Compound; Symmetry; System; Method; Result
trigonal ordered In₀.₅Ga₀.₅N; P3m1; -0.75% [11̄00] uniaxial strain; DFT (PBEsol); "total energy per atom referenced to zero strain 0.468 meV per atom; uniaxial stress (tension positive) -1.456 GPa"
tetragonal GeSc₂Se₂Te₂; I4̄m2; under biaxial strain of +1.6% in the (001) plane; DFT (r2SCAN); "total energy per atom referenced to zero strain 5.947 meV per atom; average in-plane stress (tensile positive) 2.221 GPa"